Q: What does BEEF-vdW on rescaled rev-vdW-DF2 geometries give for B in place of one Mo atom 1.1 Å below the Si-terminated tetragonal MoSi2(112) surface (B relaxes off the site) (remark: the same calculation in rev-vdW-DF2 missed its lab check on pure metals; metastable, as a structure with a displaced host atom lies lower; reference state: metastable, as the impurity lies lower away from the site)?
A: The segregation energy (from the like site 5.0 Å deep, negative if this site is favored) is -1.22 eV.

Q: What does r²SCAN give for a vacant Se site at the coherent twin boundary lying on the (111) plane in zinc monoselenide in F-43m (rotational twin, defect charge q = 0) (remark: not checked against measurements)?
A: The segregation energy (on the site nearest the fault plane, negative if bound) is -0.005 eV and the segregation energy (on the lowest site near the fault, negative if bound) is -0.007 eV.

Task: estimate the r²SCAN result for Ni on Ru's site at the antiphase boundary on (112) in RuAl in Pm-3m (with a shift of 1/2[11-1], after sliding sideways from the ideal structure) (remark: not checked against measurements).
Answer: segregation energy (on the site nearest the fault plane, negative if bound) 0.300 eV and segregation energy (on the lowest site near the fault, negative if bound) 0.289 eV

Task: estimate the PBEsol on r2SCAN geometries result for substitutional S on the C sublattice at an anti-phase boundary on (110) in carborundum in F-43m (with an in-plane translation away from the ideal structure, q = 0) (remark: not checked against measurements; the reference site may not be converged; the charge may not stay on the guest).
Answer: segregation energy (on the site nearest the fault plane, negative if bound) -0.252 eV

Task: estimate the PBEsol on r2SCAN geometries result for As vacancy at an APB lying on the (110) plane in aluminium arsenide in F-43m (with an in-plane translation away from the ideal structure, q = +1) (remark: not checked against measurements; the reference site may not be converged).
Answer: segregation energy (on the site nearest the fault plane, negative if bound) -1.156 eV

Task: estimate the r²SCAN result for Ir-site Pb at the energy barrier top for 1/6[11-2] shear on (111) in iridium in Fm-3m (remark: not checked against measurements).
Answer: segregation energy (on the site nearest the fault plane, negative if bound) -0.466 eV and change in the fault energy per 1% of sites (estimated for a dilute random solution) -24.3 mJ/m²

Task: estimate the HSE06 on r2SCAN geometries result for In_B at the ISF on the (111) plane in boron nitride in F-43m (charge state 0) (remark: not checked against measurements).
Answer: segregation energy (on the site nearest the fault plane, negative if bound) -0.552 eV

Task: estimate the RPBE on rescaled rev-vdW-DF2 geometries result for C in place of one Si atom 0.6 Å below the Ni-terminated δ-Ni2Si(100) surface (axes b < a < c) (remark: the same calculation in rev-vdW-DF2 missed its lab check on pure metals).
Answer: segregation energy (from the like site 3.5 Å deep, negative if this site is favored) -0.54 eV

Task: estimate the r2SCAN (VASP) result for the Al vacancy at the coherent twin boundary on (111) in Al in Fm-3m (remark: not checked against measurements).
Answer: segregation energy (on the site nearest the fault plane, negative if bound) 0.038 eV and segregation energy (on the lowest site near the fault, negative if bound) -0.050 eV

Task: estimate the RPBE on r2SCAN geometries result for interstitial F at the coherent twin boundary on (111) in Ru in Fm-3m (remark: not checked against measurements).
Answer: segregation energy (on the lowest site in the fault, negative if bound) 0.022 eV and segregation energy (on the lowest site near the fault, negative if bound) -0.037 eV

Q: What does PBEsol on rescaled r2SCAN geometries (VASP) give for Sn on In's site at the coherent twin boundary on (111) in InP in F-43m (a rotation twin, charge +1) (remark: not checked against measurements; uncertain by about 0.005 eV from the potential step across the fault)?
A: The segregation energy (on the site nearest the fault plane, negative if bound, from the side of the polar fault on which the guest's energy is lower) is 0.014 eV and the segregation energy (on the lowest site near the fault, negative if bound, from the side of the polar fault on which the guest's energy is lower) is -0.002 eV.

Q: What does r²SCAN give for Rh-site Sc at the energy barrier top for 1/6[11-2] shear on (111) in metallic rhodium in Fm-3m (remark: not checked against measurements)?
A: The segregation energy (on the site nearest the fault plane, negative if bound) is -0.120 eV, the segregation energy (on the lowest site near the fault, negative if bound) is -0.125 eV and the change in the fault energy per 1% of sites (estimated for a dilute random solution) is -11.0 mJ/m².

Task: estimate the PBEsol on r2SCAN geometries result for interstitial sodium at an intrinsic stacking fault on the (111) plane of zinc telluride in F-43m (charge state +1) (remark: not checked against measurements).
Answer: segregation energy (on the lowest site in the fault, negative if bound, from the side of the polar fault on which the guest's energy is lower) -0.193 eV

Task: estimate the HSE06 on r2SCAN geometries result for Tl on C's site at the coherent twin boundary on (111) in C in Fd-3m (charge -1) (remark: not checked against measurements).
Answer: segregation energy (on the site nearest the fault plane, negative if bound) -0.606 eV

Task: estimate the PBEsol on r2SCAN geometries result for interstitial Cu at the antiphase boundary on (110) in InAs in F-43m (after sliding sideways from the ideal structure, charge +1) (remark: not checked against measurements).
Answer: segregation energy (on the lowest site in the fault, negative if bound) -0.049 eV

Task: estimate the PBEsol on r2SCAN geometries result for substitutional Co on the Sc sublattice at an anti-phase boundary on (111) in scandium trialuminide in Pm-3m (R = 1/2[1-10]) (remark: not checked against measurements; the reference site may not be converged; a lower structure may be missing; this method finds another magnetic state).
Answer: segregation energy (on the site nearest the fault plane, negative if bound) -0.554 eV

Task: estimate the BEEF-vdW on rescaled rev-vdW-DF2 geometries result for Br substituting for one Si atom in the top layer of the Co/Si-terminated CoSi(100) surface (Br displaced from the lattice site after relaxation) (remark: the same calculation in rev-vdW-DF2 missed its lab check on pure metals).
Answer: segregation energy (from the like site 4.4 Å deep, negative if this site is favored) -5.30 eV

Task: estimate the r2SCAN (VASP) result for substitutional N on the Sb sublattice at an anti-phase boundary on (110) in gallium(III) antimonide in F-43m (charge state 0) (remark: not checked against measurements).
Answer: segregation energy (on the site nearest the fault plane, negative if bound) 0.327 eV and segregation energy (on the lowest site near the fault, negative if bound) -0.065 eV

Task: estimate the RPBE on rescaled rev-vdW-DF2 geometries result for one aluminum atom incorporated on the titanium sublattice of Ti5Si3 at 0.2 Å below the Si/Ti-terminated (0001) face (remark: the same calculation in rev-vdW-DF2 missed its lab check on pure metals; reference state: run without spin, though it may be magnetic).
Answer: segregation energy (from the like site 5.1 Å deep, negative if this site is favored) -1.06 eV

Q: What does PBEsol on r2SCAN geometries give for Cl substituting for Cu at an extrinsic stacking fault (ESF) on (111) in copper in Fm-3m (remark: not checked against measurements)?
A: The segregation energy (on the site nearest the fault plane, negative if bound) is -0.150 eV.

Task: estimate the r²SCAN result for Zn_In at the (0001) I2 stacking fault in indium mononitride in P63mc (charge state -1) (remark: not checked against measurements).
Answer: segregation energy (on the site nearest the fault plane, negative if bound, from the side of the polar fault on which the guest's energy is lower) 0.086 eV and segregation energy (on the lowest site near the fault, negative if bound, from the side of the polar fault on which the guest's energy is lower) -0.002 eV

Task: estimate the r²SCAN result for an interstitial He atom at the (10-10) inversion domain boundary (IDB* structure) in aluminium nitride in P63mc (charge state 0) (remark: not checked against measurements).
Answer: segregation energy (on the lowest site in the fault, negative if bound) -0.305 eV

Q: What does PBEsol on r2SCAN geometries give for Li on Cd's site at the I2 stacking fault on (0001) in CdS in P63mc (charge -1) (remark: not checked against measurements)?
A: The segregation energy (on the site nearest the fault plane, negative if bound, from the side of the polar fault on which the guest's energy is lower) is 0.035 eV and the segregation energy (on the lowest site near the fault, negative if bound, from the side of the polar fault on which the guest's energy is lower) is 0.009 eV.

Task: estimate the r2SCAN+rVV10 on rescaled rev-vdW-DF2 geometries result for the Al-terminated (001) surface of θ-CuAl2 with one first-layer Al atom replaced by B (B displaced from the lattice site after relaxation) (remark: the same calculation in rev-vdW-DF2 missed its lab check on pure metals; reference state: run without spin, though it may be magnetic).
Answer: segregation energy (from the like site 4.7 Å deep, negative if this site is favored) -0.61 eV

Task: estimate the r2SCAN+rVV10 on rescaled rev-vdW-DF2 geometries result for a single Ru_Si defect 2.7 Å beneath the Si-terminated IrSi(011) surface (c > a > b cell setting) (remark: the same calculation in rev-vdW-DF2 missed its lab check on pure metals; a whole plane shifted sideways, so it may depend on the slab's size; reference state: a whole plane shifted sideways, so it may depend on the slab's size).
Answer: segregation energy (from the like site 4.5 Å deep, negative if this site is favored) 0.36 eV

Q: What does RPBE on rescaled r2SCAN geometries (VASP) give for Hf_Au at the ISF on the (111) plane in gold in Fm-3m (remark: not checked against measurements)?
A: The segregation energy (on the site nearest the fault plane, negative if bound) is 0.028 eV and the segregation energy (on the lowest site near the fault, negative if bound) is -0.001 eV.

Task: estimate the PBEsol on rescaled r2SCAN geometries (VASP) result for He occupying an interstitial site at a (111) extrinsic fault in elemental silicon in Fd-3m (charge state 0) (remark: not checked against measurements).
Answer: segregation energy (on the lowest site in or beside the fault, negative if bound) -0.298 eV

Task: estimate the PBEsol on r2SCAN geometries result for Ag-site Ni at the energy barrier top for 1/6[11-2] shear on (111) in metallic silver in Fm-3m (remark: not checked against measurements).
Answer: segregation energy (on the site nearest the fault plane, negative if bound) 0.040 eV and segregation energy (on the lowest site near the fault, negative if bound) 0.000 eV

Task: estimate the r²SCAN result for Sb on Ta's site at the top of the slip by 1/2[1-11] on (110) in Ta in Im-3m (remark: not checked against measurements).
Answer: segregation energy (on the site nearest the fault plane, negative if bound) -0.178 eV and change in the fault energy per 1% of sites (estimated for a dilute random solution) 4.0 mJ/m²

Q: What does r2SCAN (VASP) give for Al solute atom at an Ga lattice site, coherent TB on (111), in gallium monoarsenide in F-43m (rotational twin, defect charge q = 0) (remark: not checked against measurements)?
A: The segregation energy (on the site nearest the fault plane, negative if bound) is -0.002 eV and the segregation energy (on the lowest site near the fault, negative if bound) is -0.009 eV.

Task: estimate the HSE06 on r2SCAN geometries (VASP) result for N on P's site at the intrinsic stacking fault on (111) in AlP in F-43m (charge 0) (remark: not checked against measurements).
Answer: segregation energy (on the site nearest the fault plane, negative if bound) -0.010 eV and segregation energy (on the lowest site near the fault, negative if bound) -0.022 eV

Q: What does PBEsol on r2SCAN geometries give for Rh on W's site at the top of the slip by 1/2[11-1] on (112) in W in Im-3m (remark: not checked against measurements)?
A: The segregation energy (on the site nearest the fault plane, negative if bound) is -1.224 eV.